DFT results

With DFT-PBEsol, we obtain for sodium thallium iodide (Na3TlI4) in #65 a mean high-frequency relative permittivity of 4.102 and a directionally averaged long-wavelength refractive index of 2.025.
Calculations on the (100) facet of manganese nickel germanide (MnNi4Ge) in #12 (t_film = 11.2 Å) with DFT-PBEsol yield a surface formation energy of 2.49 J/m^2.
With SevenNet-l3i5 (machine-learned potential), we obtain for the (110) facet of TaCu2Al intermetallic in #99 (t_film = 9.9 Å) a surface formation energy of 1.76 J/m^2.
Calculations on strontium calcium sulfide (Sr3CaS4) in #65 with DFT-HSE06 yield a computed energy gap of 3.43 eV.
Calculations on the (110) surface of Pt3Ag2 in I4/mmm (5.9 Å film) with DFT-HSE06 yield a work function of 4.94 eV.
With v2-sregTM, we obtain for a neutral Te vacancy (next to 1 Hf and 2 Nb) in a sheet of Hf2NbTe6 (27-atom cell) (remark: doubtful: the result may have an error that comes from the set-up or the analysis) a work function of 4.75 eV.
With DFT-PBEsol, we obtain for the (010) facet of Sr3Ir2Ga4 intermetallic in #12 (t_film = 8.9 Å) a DOS near E_F (about ±0.2 eV) of 0.642 states/eV per atom.
Calculations on C replacing N (C_N) in strontium lanthanum rhodium nitride (SrLaRh2N2) in #115 (substitution level 1/8) with DFT-r2SCAN yield a cell parameter a of 3.808 Å, a lattice parameter c of 7.610 Å, a mean distance between the dopant and its 2 nearest neighbours of 1.837 Å and a relative change in volume per atom of 0.603 %.